Compound & Symmetry & System & Functional & Remark & Result \\
\hline
the product complex of the gas-phase abstraction Ni(dmap)2 + OH → Ni(CH3N(CH3)CH2C(CH3)O)(dmap) + H2O & - & doublet; dmap: 1-dimethylamino-2-propoxide & ωB97M-V//ωB97X-D3(BJ) & not checked against measurements & H − H(separated reactants) at 298 K -209.3 kJ/mol \\
pristine Cu(111) & - & reaction Ru(EtCp)2 → C14H17Ru* + H* (by C-H scission; Ru(EtCp)2 = bis(ethylcyclopentadienyl)ruthenium) at a full inhibitor layer of butanethiol (bound by BuSH → C4H9S* + ½ H2; 6.1 per nm²), 1.48 nm² surface unit cell & r2SCAN+rVV10 & not checked against measurements; a surface atom is drawn up, over an unknown barrier; from a constrained structure, not a true saddle & ΔE_TS (vs. separated reactants) 3.06 eV; activation energy from the adsorbed state 3.50 eV; ΔE_TS = E_TS(with inhibitor) − E_TS(without inhibitor), best site on each surface 3.10 eV \\
polar orthorhombic Hf₀.₅Zr₀.₅O₂ (No. 29) with 3.12% of the anions replaced by N and 1.56% of the O sites vacant to balance charge & - & film orientation (001), 0% biaxial strain, Hf₁₆Zr₁₆O₆₁N₂ simulation cell, one quasi-random structure & LDA & not checked against measurements & one third of the trace of the static dielectric tensor at fixed strain 22.6; through-thickness static dielectric constant at fixed strain 23.5; orientationally averaged ε_∞ 5.42; static dielectric constant along the long a axis at fixed strain 20.1; ε_22(0), electronic plus ionic, at fixed strain 24.2; ε_cc(0) at fixed strain, c being the polar axis 23.5 \\
Co at the Σ7 (21-30)[0001] symmetric tilt grain boundary in hcp Ru & - & substituting for Ru, 3.28 solute atoms per nm² & PBEsol + Landauer transport & the same calculation in r2SCAN missed its lab check on pure metals' clean boundaries; what a magnetic solute adds depends strongly on the functional; the functionals differ on the solute's moment; may not be converged & solute-induced increase in specific grain boundary resistance 0.015 fΩ m²; specific resistance 0.595 fΩ m²; average electron reflection coefficient 46.4 %; area-normalised Landauer conductance, G/A 0.7807 ×10¹⁵ S/m² \\
Si substituting for Co at the Σ9 (221)[1-10] symmetric tilt grain boundary in fluorite CoSi2 & - & solute coverage 0.79 atoms/nm² & r2SCAN + Landauer transport & this method missed its lab check on pure metals' clean boundaries; may not be converged & solute-induced increase in specific grain boundary resistance -0.14 fΩ m²; specific resistance 1.85 fΩ m²; average electron reflection coefficient 60.0 %; area-normalised Landauer conductance, G/A 0.3252 ×10¹⁵ S/m² \\
Ge(110) with H termination away from the reaction site & - & reaction GeH3C4H9(g) → GeH2C4H9* + H* (dissociative adsorption) at two bonded surface atoms (bare Ge and bare Ge), surface cell area 1.36 nm² & r2SCAN+rVV10 & this method missed its lab check on barriers & activation barrier relative to the adsorbed state 0.69 eV; relative energy of the transition state (zero = separated reactants) 0.10 eV; reverse reaction barrier 2.01 eV; effective energy barrier (largest climb from any state to any later state on the path) 0.69 eV \\
dissociation of gaseous PtH into Pt and H atoms & - & - & PBE0-D3(BJ)//ωB97X-D3(BJ) & not checked against measurements; a ground state's spin is unsure & D_0 3.38 eV \\
Σ13 (431)/[-111] symmetric tilt CSL boundary in an fcc Al bicrystal & - & - & r²SCAN & - & largest interstitial void radius, measured to the nearest nucleus 2.21 Å \\
C & Fd-3m & W on C's site, charge +1, 1 unpaired electron & r²SCAN & rough, as its electronic state depends on the k-points; the force constants are rough & stretching force constant between tungsten and each of its 4 nearest carbon atoms 36.5 eV/Å² \\
polar orthorhombic (Pca21) HfO2 with Ga on 12.5% of the cation sites and Nb on 12.5% of the cation sites & - & stress-free, one quasi-random Hf24Ga4Nb4O64 cell, single domain, axis 1 the long one and 3 along the polarization as counted from fluorite & GGA-PBEsol & not checked against measurements & elastic constant C44 73 GPa; elastic constant C55 62 GPa; elastic constant C66 99 GPa \\
hydroxylated monoclinic ZrO2(-111), with 4.5 bridging OH per nm² & - & reaction Ru(tmm)(CO)3 → Ru(tmm)(CO)2* + CO (Ru(tmm)(CO)3 = tricarbonyl(trimethylenemethane)ruthenium) at a full inhibitor layer of acetic acid (bound by AcOH + OH* → C2H3O2* + H2O; 4.5 per nm²), 1.33 nm² cell, gas at 10 Pa & transition-state theory on HSE06-D3(BJ)//r2SCAN+rVV10 & not checked against measurements; from a constrained structure, not a true saddle; the final products' energy is unknown; with estimated vibrations & log10(net TOF / s⁻¹) at 150 °C, without competing reactions -35.8; log10(net TOF / s⁻¹) at 250 °C, without competing reactions -29.1; log10(net TOF / s⁻¹) at 350 °C, without competing reactions -24.5 \\
gas-phase reaction BiH2(iBu) → BiH + isobutane & - & - & transition-state theory on ωB97M(2)//PBE0-D3(BJ) & not checked against measurements; the products need a change of spin & log10(k∞/s⁻¹) at 200 °C -2.9; log10(k∞/s⁻¹) at 300 °C -0.1; log10(k∞/s⁻¹) at 400 °C 2.0 \\
elementary step CH₂C* → CHC* + H* on CO-covered Rh(111) with 6.0 preadsorbed CO per nm² & - & 1.01 nm² surface supercell & r2SCAN+rVV10//rev-vdW-DF2 & not checked against measurements; the slab's lower magnetic state isn't used & ΔE_r (each adsorbed species calculated separately) 0.51 eV \\
polar orthorhombic (Pca21) HfO2 with Ca on 3.12% of the cation sites and compensating vacancies on 1.56% of the O sites & - & (001) film at -1% biaxial strain, one quasi-random Hf31CaO63 cell, uniform polarization reversal through the tetragonal structure & LDA & the same calculation in r2SCAN+rVV10 missed its lab check; real films switch at far lower fields & theoretical intrinsic coercivity from the steepest slope of the polarization-reversal path, forward 13.8 MV/cm; intrinsic coercive field from the maximum slope of the switching path, backward 11.8 MV/cm \\
P-doped SiGe (F-43m, 7.3×10²⁰ cm⁻³, 3.12% of Ge sites substituted) & - & ordered alloy, periodic dopants in charge state q = 0, undoped lattice parameters from r2SCAN, w/o SOC & HSE06 on r2SCAN geometries & this method missed its lab check & E_F − E_V 1.304 eV; optical effective mass of electrons m*_opt 0.372 m_0; unscreened plasma frequency 1.65 eV \\
the gas-phase ion-pair formation e⁻ + Ni(NH2)2 → Ni(NH2)⁺ + NH2⁻ + e⁻ & - & - & CCSD(T)//ωB97X-D3(BJ) & not checked against measurements & thermochemical onset at 0 K 10.28 eV \\